We ran r2SCAN+rVV10 on bare Co(0001) following chlorine adsorption, 19.0 × 10¹⁴ cm⁻² Cl added (cell area 0.63 nm²) (remark: a lower structure may exist; a rebuilt layer, which a real surface needn't reach; from a provisional projection) and found that its ICOHP_avg before modification (unbroken backbonds to Co neighbors, lifted surface Co coordinated to 4 added Cl) is -1.28 eV and its average ICOHP of the intact back bonds to Co after modification, for a lifted surface Co atom bonded to 4 added Cl is -0.11 eV.